Simulation summary

formula  space group  case  method  remark  result
RuCo<sub>3</sub>NiSi<sub>10</sub>  No. 8  at 8 GPa  LDA  doubtful: the cells may differ in a second way, such as a distortion that only some of them made, so their differences needn't come from the stated change  density of states within about 0.4 eV of the Fermi level 0.278 states/eV per atom
Nb2MoVO8  Pm  -2% uniaxial strain along [100]  BLYP  -  density of states within about 0.4 eV of the Fermi level 0.531 states/eV per atom; spin polarisation near the Fermi level 18.70 %; largest spin moment on one atom 1.126 μB
Ta<sub>4</sub>Co<sub>7</sub>Cu  No. 12  +1% biaxial strain in the (100) plane  LDA  -  density of states within about 0.4 eV of the Fermi level 1.353 states/eV per atom
ZrTaNb4N6  C2/m  at 5 GPa  r2SCAN  -  density of states within about 0.4 eV of the Fermi level 0.290 states/eV per atom